crystal & system & functional & remark & result \\
\hline
(2×1)-reconstructed Si0.5Ge0.5(100) surface with each dimer atom terminated by one chlorine atom & etch step (*Si)2SiCl2 → the surface without it + SiCl2(g) (SiCl2 leaving; once the site has reacted with 1 Cl2), attack on the 2.33 Å bond of Si, initial distances to Cl, Cl, Si and Si of 2.04, 2.06, 2.33 and 2.33 Å respectively, 1.22 nm² slab cell & r2SCAN+rVV10 & includes the strain of a crowded layer; one random arrangement of the alloy & zero-point correction to the reaction energy (to the separated products) -0.10 eV \\
α-Al2O3(0001), hydroxylated, 15.3 bridging OH groups/nm² & reaction O-H* + HfCl4 → O-HfCl3* + HCl (first ligand exchange), surface cell area 1.37 nm² & r2SCAN+rVV10 & other bonds change too & zero-point correction to the reaction energy (from the separated reactants to the separated products) -0.14 eV \\
mono-H-terminated Si(100)-(2×1) (one H bonded to each dimer atom) & etch step F2(g) → 2 F (together on a further Si), with the surface's Si-Si and Si-H parted (the first reaction of F2 near the Si-Si dimer bond of (*Si)2(*SiH)SiF), surface unit cell of 1.18 nm² & r2SCAN+rVV10 & other bonds change too & zero-point correction to the reaction energy (from the separated reactants to the product) 0.07 eV \\
clean TaC(100) & etch step HBr(g) → Br (on 1 Ta) + H (on 1 C) (HBr breaking its H-Br bond), surface unit cell of 1.29 nm² & r2SCAN+rVV10 & - & zero-point correction to the reaction energy (from the separated reactants to the product) 0.06 eV \\